First-principles data

Compound	Space group	System	Method	Remark	Surface formation energy [J/m^2]
BPSe4	I-4	(100) surface, 5.6 Å film	r²SCAN	-	0.30
Mg4VO5	I4/m	(001) surface, 4.2 Å film	PBEsol+SOC	not the ground state; doubtful: it includes the strain energy of another functional's geometry	1.07